First-principles data

compound  symmetry  system  method  remark  result
rhombohedral CaCu3Si3GeO12  R-3, no. 148  -  DFT-PBEsol  -  V/N 8.6 A^3/atom
monoclinic Pd4AgSn intermetallic  C2/m, no. 12  -  PET-OMAD-S (machine-learned potential)  -  G_VRH 45.90 GPa; Young's modulus E in the Hill approximation 125.8 GPa; Hill-averaged Poisson ratio 0.370; vL (polycrystal) 4.388 km s⁻¹; S-wave velocity of the polycrystalline material 1.993 km s⁻¹; elastic Debye temperature θD 267.6 K
monoclinic TaW2S4Se2  Cm, no. 8  -  PET-OMat-S (machine-learned potential)  doubtful: it includes the strain energy of another functional's geometry  formation energy -0.80 eV/atom
K3AlO3  C2/m  neutral K vacancy (site 2 of 3), 28-atom cell  DFT-r2SCAN  -  total spin moment ms of the cell 1 μ_B; maximum spin magnetic moment on a single atom 0.175 μ_B
orthorhombic La3Pt3P2 (lanthanum platinum phosphide)  Cmcm, no. 63  (110) slab, 7.8 Å thick film  rev-vdW-DF2  doubtful: it includes the strain energy of another functional's geometry  E_surf 1.51 J m⁻²
beta-GaS  -  iron-on-gallium substitution, 1 in every 16 substituted  DFT-r2SCAN  -  total spin moment ms of the cell 5 μ_B; maximum spin magnetic moment on a single atom 3.614 μ_B
rhombohedral Ru4Ir intermetallic  R-3m, no. 166  -  PBEsol+DMFT  -  largest screened d-shell local moment in the paramagnetic phase 0.127 μ_B; maximum short-time (τ = 0) d-shell moment 1.591 μ_B
tetragonal AuTlS2 (gold thallium sulfide)  P4/mbm, no. 127  gallium-on-thallium substitution, 1 in every 8 substituted  DFT-HSE06  doubtful: it includes the strain energy of another functional's geometry  ΔE_sub 0.80 eV
Au4In3Sb  I4/mmm  neutral Au vacancy (next to 5 In and 1 Sb), 32-atom cell, from the pure elements  DFT-r2SCAN  -  ΔEf 0.70 eV
monoclinic Mg4Ag2Au4InHg  P2/m, no. 10  -  PET-MAD-S 1.6 (machine-learned potential)  -  G_VRH 21.50 GPa; Young's modulus E in the Hill approximation 59.21 GPa; highest Gamma-point phonon wavenumber of the calculated cell 255.6 cm-1; energy of mixing ΔE_mix (reference states: Mg4Ag6InHg and Mg4Au6InHg, both in space group P2/m) -39.18 meV atom⁻¹; Hill-averaged Poisson ratio 0.377; vL (polycrystal) 3.193 km s⁻¹
Ba2Ag3In6  P-62m  (10-10) surface, 22.3 Å film  DFT-r2SCAN  -  work function Φ 3.05 eV
orthorhombic Cd3Zn2S2Te3  Imm2, no. 44  (100) slab, 8.6 Å thick film  r2SCAN+rVV10  doubtful: it includes the strain energy of another functional's geometry  E_surf 0.41 J m⁻²